aqueous [MoOF3(OH)(H2O)]⁻, distorted octahedral, doublet by ωB97M-V/SMD//B3LYP-D4 with no outer waters → spin population at the Mo center 0.94